Computed values

rVV10 gives NiPt₂Se₆ [No. 148] a cell volume per atom of 21 Å³/atom.
OFR2 gives Sr₂PtZn [No. 160] a density of states N(E) averaged over approximately EF ± 0.2 eV of 0.578 states/eV per atom and an average electron speed at the Fermi level of 4.925 10⁵ m/s.